DFT results

[r2SCAN+D3(BJ)] TiZr2Te2 (space group Cmcm): density of states N(E) averaged over approximately E_F ± 0.4 eV = 0.636 states/eV per atom, highest phonon frequency at q = 0 for the cell used in the calculation = 237.6 1/cm, energy of mixing ΔE_mix (reference states: Zr3Te2 and Ti3Te2, both in space group I4/mmm) = 40.32 meV/atom
[PBEsol] Ti6Se5O (space group P-62m): aggregate shear-wave velocity V_S = 3.725 km/s, θ_D from the mean sound velocity = 494.3 K
[MS-B86bl] IrAgNiCo (space group Pmm2), lattice parameters set to CoNiAgCu values: density of states N(E) averaged over approximately E_F ± 0.2 eV = 1.015 states/eV per atom, Fermi velocity averaged over the Fermi surface = 3.137 10⁵ m/s, DOS spin polarization near E_F = -41.03 %, largest atomic spin magnetic moment = 1.934 μ_B
[PBE0] SrCaO4 (space group C2): calculated band gap E_g = 5.8 eV
[PBEsol] ZrTi2Pd3Si3 (space group P3m1): K_0 = 156 GPa
[B3LYP] In4PAsBi2 (space group P-42m): calculated band gap E_g = 0.0 eV
[LDA] ZnCu2Ti3 (space group P4/mmm), lattice parameters set to Sc3Cu2Zn values: density of states N(E) averaged over approximately E_F ± 0.2 eV = 1.405 states/eV per atom, DOS spin polarization near E_F = -17.25 %, largest atomic spin magnetic moment = 0.576 μ_B
[r²SCAN] PdAs2 (space group C2/c): K_0 = 89 GPa